CsSCN (Pnma), (100) surface, ending in S over C (out of CsC), N, Cs (out of CsC) and S, from the bulk band edges
functional: r²SCAN+rVV10
electron affinity: 2.53 eV

Ba2ZnGe2O7 (P-421m), Sb on Ge's site
functional: r²SCAN with HSE06 band edges
transition level above valence band (+1/0): 3.02 eV
transition level below conduction band (+1/0): 2.02 eV
transition level above valence band (0/-1): 3.54 eV
transition level below conduction band (0/-1): 1.50 eV

Cd2ZnSe3 (Imm2), Al on Zn's site
functional: r²SCAN+rVV10 with HSE06 band edges
transition level above valence band (+1/0): 1.69 eV
transition level below conduction band (+1/0): 0.02 eV

triclinic tungstic oxide (P1̄, No. 2), neutral vacant O site (Va_O), O-rich chemical potentials, position 2i, (x, y, z) = (0.28, 0.49, 0.99)
functional: r2SCAN meta-GGA
unrelaxed formation energy: 6.26 eV
change of net moment: 0.0 μB